First-principles data

crystal  system  functional  remark  result
amorphous oxide with a metal composition of In:Ga:Zn = 3:1:2  Zn atom (neighbours O at 1.95, 1.99, 2.00, 2.07 and 2.46 Å; nearest metal Ga at 2.94 Å; 2.47 Å from the defect) at interstitial H (charge +1; as a hydroxyl; nearest metals Zn at 2.5 Å, Ga at 2.5 Å, In at 2.6 Å, In at 2.8 Å and In at 2.9 Å)  HSE06 on r2SCAN geometries  such values missed their lab check; a learned potential made the glass  quadrupole coupling C_Q of ⁶⁷Zn 27.8 MHz; field-gradient asymmetry η 0.48
amorphous In-Zn-O with In:Zn = 1:3  Zn atom (bonded to 5 O; 3.75 Å from the defect) at an O vacancy holding one H (charge -1; as H on metal; the missing O was bonded to 1 In and 3 Zn; nearest metals In at 1.4 Å, Zn at 1.8 Å, Zn at 2.1 Å, Zn at 2.7 Å and Zn at 3.3 Å)  r²SCAN  such values missed their lab check; a learned potential made the glass; it may ionize in a larger cell; metals trap two of the electrons, and in HSE06 such forms are almost never as stable as charge +1  quadrupole coupling C_Q of ⁶⁷Zn -12.2 MHz; field-gradient asymmetry η 0.64
amorphous oxide with a metal composition of In:Ga:Zn = 5:1:3  Zn atom (bonded to 5 O at 1.98 to 2.35 Å), defect-free, melt-quenched sample 1  r2SCAN with semicore states  such values missed their lab check; a learned potential made the glass; the sign means little, as η is near 1  quadrupole coupling C_Q of ⁶⁷Zn 18.8 MHz
amorphous oxide with a metal composition of In:Ga:Zn = 2:1:3  Zn atom (bonded to 4 O; 3.50 Å from the defect) at interstitial H (charge -1; as H on metal; nearest metals Zn at 1.7 Å, In at 2.0 Å, Zn at 3.0 Å, In at 3.0 Å and Zn at 3.5 Å)  HSE06 on r2SCAN geometries  such values missed their lab check; a learned potential made the glass; usually not the lowest form at this charge  quadrupole coupling C_Q of ⁶⁷Zn -26.6 MHz
amorphous Ga-Zn-O with Ga:Zn = 1:2  Zn atom (bonded to 4 O; 2.57 Å from the defect) at an O vacancy holding two H (charge +2; as one H on metal and a hydroxyl; the missing O was bonded to 2 Ga and 1 Zn; nearest metals Ga at 1.8 Å, Ga at 1.9 Å, Zn at 2.3 Å, Zn at 2.7 Å and Zn at 3.6 Å)  r²SCAN  such values missed their lab check; a learned potential made the glass  quadrupole coupling C_Q of ⁶⁷Zn -5.7 MHz; field-gradient asymmetry η 0.35
amorphous oxide with a metal composition of In:Ga:Zn = 1:1:4  Zn atom (bonded to 4 O; 3.37 Å from the defect) at an O vacancy (charge 0; the missing O was bonded to 4 Zn; nearest metals Zn at 1.5 Å, Zn at 1.8 Å, Zn at 1.9 Å, Zn at 2.8 Å and Zn at 3.3 Å)  LAK on r2SCAN geometries  such values missed their lab check; a learned potential made the glass  quadrupole coupling C_Q of ⁶⁷Zn 20.6 MHz
low-density a-InGaZnO$_{4}$ model with ρ = 5.53 g·cm⁻³  Zn atom (neighbours O at 1.90, 2.05, 2.24 and 2.30 Å; H at 1.66 Å; nearest metal In at 3.07 Å; 1.66 Å from the defect) at interstitial H (charge -1; as H on metal; nearest metals Zn at 1.7 Å, In at 1.9 Å, Zn at 3.0 Å, Ga at 3.3 Å and Ga at 3.5 Å)  r²SCAN  such values missed their lab check; a learned potential made the glass; usually not the lowest form at this charge; the sign means little, as η is near 1  quadrupole coupling C_Q of ⁶⁷Zn -19.5 MHz; field-gradient asymmetry η 0.97
amorphous oxide with a metal composition of In:Ga:Zn = 1:3:2  Zn atom (bonded to 4 O; 3.39 Å from the defect) at an O vacancy holding one H (charge -1; as H on metal; the missing O was bonded to 2 In and 1 Ga; nearest metals In at 1.4 Å, In at 1.8 Å, Ga at 2.3 Å, Zn at 3.4 Å and Zn at 3.4 Å)  r²SCAN  such values missed their lab check; a learned potential made the glass; metals trap two of the electrons, and in HSE06 such forms are almost never as stable as charge +1  quadrupole coupling C_Q of ⁶⁷Zn 31.6 MHz; field-gradient asymmetry η 0.53
amorphous oxide with a metal composition of In:Ga:Zn = 10:1:1  Zn atom (bonded to 4 O; 3.51 Å from the defect) at an O vacancy holding one H (charge -1; as H on metal; the missing O was bonded to 4 In; nearest metals In at 2.2 Å, In at 2.4 Å, In at 2.5 Å, In at 2.6 Å and In at 2.6 Å)  HSE06 on r2SCAN geometries  such values missed their lab check; a learned potential made the glass; it may ionize in a larger cell; metals trap two of the electrons, and in HSE06 such forms are almost never as stable as charge +1  quadrupole coupling C_Q of ⁶⁷Zn -16.0 MHz
amorphous oxide with a metal composition of In:Ga:Zn = 1:3:6  Zn atom (bonded to 4 O; 3.69 Å from the defect) at interstitial H (charge -1; as a hydroxyl; nearest metals Zn at 2.4 Å, Zn at 2.5 Å, Ga at 2.8 Å, Ga at 2.9 Å and Zn at 2.9 Å)  r²SCAN  such values missed their lab check; a learned potential made the glass; it may ionize in a larger cell; metals trap two of the electrons, and in HSE06 such forms are almost never as stable as charge +1; the sign means little, as η is near 1  quadrupole coupling C_Q of ⁶⁷Zn 17.2 MHz; field-gradient asymmetry η 0.96
amorphous oxide with a metal composition of In:Ga:Zn = 1:1:2  Zn atom (bonded to 4 O; 2.51 Å from the defect) at interstitial H (charge +1; as a hydroxyl; nearest metals Ga at 2.4 Å, Zn at 2.5 Å, Ga at 3.2 Å, In at 3.3 Å and In at 3.6 Å)  r²SCAN  such values missed their lab check; a learned potential made the glass  quadrupole coupling C_Q of ⁶⁷Zn -15.9 MHz; field-gradient asymmetry η 0.77
amorphous In-Zn oxide (In:Zn = 1:2)  Zn atom (bonded to 4 O; 2.82 Å from the defect) at interstitial H (charge -1; as a hydroxyl; nearest metals In at 2.6 Å, Zn at 2.7 Å, In at 2.8 Å, Zn at 2.8 Å and Zn at 2.9 Å)  LAK on r2SCAN geometries  such values missed their lab check; a learned potential made the glass; metals trap two of the electrons, and in HSE06 such forms are almost never as stable as charge +1; includes a lasting rearrangement of the glass  quadrupole coupling C_Q of ⁶⁷Zn 14.5 MHz
amorphous In-Ga-Zn oxide (In:Ga:Zn = 4:2:3)  Zn atom (bonded to 4 O; to 5 O without the defect; 2.35 Å from the defect) at an O vacancy holding one H (charge +1; as H on metal; the missing O was bonded to 1 In, 1 Ga and 1 Zn; nearest metals Ga at 1.9 Å, Zn at 2.3 Å, In at 2.6 Å, Zn at 3.0 Å and In at 3.5 Å)  LAK on r2SCAN geometries  such values missed their lab check; a learned potential made the glass  quadrupole coupling C_Q of ⁶⁷Zn 50.2 MHz
amorphous oxide with a metal composition of In:Ga:Zn = 4:1:1  Zn atom (bonded to 4 O at 1.92 to 2.14 Å), defect-free, melt-quenched sample 2  r²SCAN  such values missed their lab check; a learned potential made the glass; the sign means little, as η is near 1  quadrupole coupling C_Q of ⁶⁷Zn 34.1 MHz; field-gradient asymmetry η 0.94
amorphous oxide with a metal composition of In:Ga:Zn = 5:1:6  Zn atom (bonded to 4 O; to 5 O without the defect; 3.99 Å from the defect) at interstitial H (charge -1; as H on metal; nearest metals Zn at 1.9 Å, In at 2.0 Å, In at 2.2 Å, Zn at 3.2 Å and Ga at 3.3 Å)  LAK on r2SCAN geometries  such values missed their lab check; a learned potential made the glass; usually not the lowest form at this charge  quadrupole coupling C_Q of ⁶⁷Zn -23.0 MHz
amorphous Ga-Zn-O with Ga:Zn = 1:1  Zn atom (bonded to 4 O; 1.83 Å from the defect) at an O vacancy (charge 0; the missing O was bonded to 1 Ga and 3 Zn; nearest metals Ga at 1.6 Å, Zn at 1.8 Å, Zn at 2.5 Å, Zn at 2.7 Å and Ga at 3.6 Å)  HSE06 on r2SCAN geometries  such values missed their lab check; a learned potential made the glass  quadrupole coupling C_Q of ⁶⁷Zn 19.9 MHz
amorphous In-Ga-Zn oxide (In:Ga:Zn = 2:1:1)  Zn atom (bonded to 4 O at 1.89 to 2.16 Å), defect-free, quenched sample 1  HSE06 on r2SCAN geometries  such values missed their lab check; a learned potential made the glass  quadrupole coupling C_Q of ⁶⁷Zn 48.3 MHz
amorphous oxide with a metal composition of In:Ga:Zn = 3:1:1  Zn atom (bonded to 3 O at 1.90 to 1.95 Å), defect-free, melt-quenched sample 1  HSE06 on r2SCAN geometries  such values missed their lab check; a learned potential made the glass  quadrupole coupling C_Q of ⁶⁷Zn 45.7 MHz
amorphous In-Ga-Zn oxide (In:Ga:Zn = 2:2:1)  Zn atom (bonded to 4 O; to 5 O without the defect; 2.71 Å from the defect) at interstitial H (charge -1; as a hydroxyl; nearest metals Ga at 2.4 Å, In at 2.4 Å, Zn at 2.5 Å, Zn at 2.7 Å and In at 3.1 Å)  LAK on r2SCAN geometries  such values missed their lab check; a learned potential made the glass; metals trap two of the electrons, and in HSE06 such forms are almost never as stable as charge +1; includes a lasting rearrangement of the glass  quadrupole coupling C_Q of ⁶⁷Zn 17.3 MHz
amorphous In-Ga-Zn oxide (In:Ga:Zn = 2:3:1)  Zn atom (bonded to 4 O at 1.90 to 2.09 Å), defect-free, quenched sample 1  LAK on r2SCAN geometries  such values missed their lab check; a learned potential made the glass  quadrupole coupling C_Q of ⁶⁷Zn 26.1 MHz
amorphous Ga-Zn-O with Ga:Zn = 1:5  Zn atom (neighbours O at 1.90, 1.96, 2.01 and 2.10 Å; nearest metal Ga at 2.95 Å; 2.63 Å from the defect) at interstitial H (charge +1; as a hydroxyl; nearest metals Zn at 2.4 Å, Zn at 2.6 Å, Zn at 2.6 Å, Zn at 3.0 Å and Ga at 3.0 Å)  r²SCAN  such values missed their lab check; a learned potential made the glass  quadrupole coupling C_Q of ⁶⁷Zn 21.6 MHz; field-gradient asymmetry η 0.85
amorphous In-Zn-O with In:Zn = 1:5  Zn atom (bonded to 5 O; 3.76 Å from the defect) at an O vacancy (charge +2; the missing O was bonded to 4 Zn; nearest metals Zn at 1.9 Å, Zn at 2.0 Å, Zn at 2.1 Å, Zn at 2.5 Å and Zn at 2.9 Å)  LAK on r2SCAN geometries  such values missed their lab check; a learned potential made the glass  quadrupole coupling C_Q of ⁶⁷Zn 13.5 MHz
amorphous oxide with a metal composition of In:Ga:Zn = 2:1:2  Zn atom (neighbours O at 1.84, 1.93, 1.97 and 2.12 Å; nearest metal In at 2.85 Å; 3.42 Å from the defect) at interstitial H (charge +1; as a hydroxyl; nearest metals In at 2.5 Å, In at 2.7 Å, In at 2.8 Å, Zn at 2.8 Å and In at 2.9 Å)  HSE06 on r2SCAN geometries  such values missed their lab check; a learned potential made the glass; includes a lasting rearrangement of the glass; the sign means little, as η is near 1  quadrupole coupling C_Q of ⁶⁷Zn 28.2 MHz; field-gradient asymmetry η 0.97
amorphous oxide with a metal composition of In:Ga:Zn = 1:2:1  Zn atom (bonded to 4 O at 1.90 to 2.08 Å), defect-free, melt-quenched sample 1  r2SCAN with semicore states  such values missed their lab check; a learned potential made the glass  quadrupole coupling C_Q of ⁶⁷Zn -21.5 MHz
amorphous oxide with a metal composition of In:Ga:Zn = 3:2:1  Zn atom (bonded to 4 O; 3.99 Å from the defect) at an O vacancy holding two H (charge +2; as one H on metal and a hydroxyl; the missing O was bonded to 2 In and 1 Zn; nearest metals In at 1.9 Å, Zn at 2.3 Å, In at 2.6 Å, Ga at 2.9 Å and Ga at 3.3 Å)  LAK on r2SCAN geometries  such values missed their lab check; a learned potential made the glass  quadrupole coupling C_Q of ⁶⁷Zn 26.6 MHz